When Fe5 Ge2 (space group No. 12) is calculated with r2SCAN, the mean Bader basin volume (Fe) is 11.5 Å³ and the mean Bader basin volume (Ge) is 15.0 Å³. We ran r2SCAN on Ca2 O6 Rh1 Sb1 (space group No. 14) and found that its mean Bader basin volume (Ca) is 11.2 Å³, its mean Bader basin volume (Rh) is 12.0 Å³, its mean Bader basin volume (Sb) is 8.9 Å³ and its mean Bader basin volume (O) is 12.4 Å³. When As6 Nb5 Ti5 (space group No. 38) is calculated with r2SCAN, the mean Bader basin volume (Ti) is 10.6 Å³, the mean Bader basin volume (Nb) is 16.5 Å³ and the mean Bader basin volume (As) is 20.3 Å³. We ran r2SCAN on Au4 Ba1 In2 Mg1 (space group No. 166) and found that its mean Bader basin volume (Ba) is 27.6 Å³, its mean Bader basin volume (Mg) is 5.7 Å³, its mean Bader basin volume (Au) is 27.9 Å³ and its mean Bader basin volume (In) is 20.6 Å³. We ran r2SCAN on Ag2Sc2ZrS6 (space group P-31m) and found that its mean Bader basin volume (Ag) is 18.5 Å³, its mean Bader basin volume (Sc) is 9.8 Å³, its mean Bader basin volume (Zr) is 12.5 Å³ and its mean Bader basin volume (S) is 26.3 Å³. We ran r²SCAN+U on Sr3CoRhO6 (space group C2/c) and found that its mean Bader basin volume (Sr) is 15.8 Å³, its mean Bader basin volume (Co) is 10.9 Å³, its mean Bader basin volume (Rh) is 10.4 Å³ and its mean Bader basin volume (O) is 13.1 Å³. We ran r2SCAN on Ag1 S1 (space group No. 63) and found that its mean Bader basin volume (Ag) is 21.1 Å³ and its mean Bader basin volume (S) is 22.8 Å³. We ran r2SCAN on Nb2P5 (space group Pnma) and found that its mean Bader basin volume (Nb) is 12.7 Å³ and its mean Bader basin volume (P) is 17.4 Å³. When CaNbGe3 (space group P63/mmc) is calculated with r2SCAN, the mean Bader basin volume (Ca) is 14.1 Å³, the mean Bader basin volume (Nb) is 16.1 Å³ and the mean Bader basin volume (Ge) is 24.0 Å³. When Au1 Bi2 In8 (space group No. 12) is calculated with r2SCAN, the mean Bader basin volume (Au) is 26.4 Å³, the mean Bader basin volume (In) is 26.7 Å³ and the mean Bader basin volume (Bi) is 37.8 Å³. When Ag1 Ba1 (space group No. 221) is calculated with r2SCAN, the mean Bader basin volume (Ba) is 30.2 Å³ and the mean Bader basin volume (Ag) is 37.8 Å³. When Ga1 Mg2 Si1 (space group No. 11) is calculated with r2SCAN, the mean Bader basin volume (Mg) is 6.8 Å³, the mean Bader basin volume (Ga) is 30.0 Å³ and the mean Bader basin volume (Si) is 33.1 Å³.